First-principles data

r²SCAN on a learned potential's geometries gives an extra N atom in amorphous Ti37Al27C36 (mean over cells) (remark: a learned potential made the glass; too high, as those sites weren't relaxed in DFT) a median energy of its other sites above the most stable of 2.54 eV.
r²SCAN on a learned potential's geometries gives one additional H atom incorporated in an amorphous Ru$_{50}$Ta$_{50}$ matrix (average over simulation cells) (remark: a learned potential made the glass; too high, as those sites weren't relaxed in DFT) a median energy of its other sites above the most stable of 0.55 eV.
r²SCAN on a learned potential's geometries gives one additional O atom incorporated in an amorphous Ti$_{37}$Al$_{27}$C$_{36}$ matrix (average over simulation cells) (remark: a learned potential made the glass; too high, as those sites weren't relaxed in DFT) a median energy of its other sites above the most stable of 2.25 eV.
r²SCAN on a learned potential's geometries predicts that one additional F atom incorporated in an amorphous Ta$_{36}$Si$_{14}$N$_{50}$ matrix (average over simulation cells) (remark: a learned potential made the glass; too high, as those sites weren't relaxed in DFT) has a median energy of its other sites above the most stable of 2.07 eV.
r²SCAN on a learned potential's geometries gives one additional H atom incorporated in an amorphous W$_{2}$N matrix (average over simulation cells) (remark: a learned potential made the glass; too high, as those sites weren't relaxed in DFT) a median energy of its other sites above the most stable of 1.23 eV.
r²SCAN on a learned potential's geometries predicts that an extra H atom in amorphous Ti60Ni40 (mean over cells) (remark: a learned potential made the glass; too high, as those sites weren't relaxed in DFT) has a median energy of its other sites above the most stable of 0.54 eV.
r²SCAN on a learned potential's geometries gives one additional O atom incorporated in an amorphous Al$_{60}$Ti$_{40}$ matrix (average over simulation cells) (remark: a learned potential made the glass; too high, as those sites weren't relaxed in DFT) a median energy of its other sites above the most stable of 1.52 eV.
r²SCAN on a learned potential's geometries predicts that one additional N atom incorporated in an amorphous TiSi matrix (average over simulation cells) (remark: a learned potential made the glass; too high, as those sites weren't relaxed in DFT) has a median energy of its other sites above the most stable of 1.92 eV.
r²SCAN on a learned potential's geometries predicts that one additional H atom incorporated in an amorphous Ta$_{2}$N matrix (average over simulation cells) (remark: a learned potential made the glass; too high, as those sites weren't relaxed in DFT) has a median energy of its other sites above the most stable of 0.72 eV.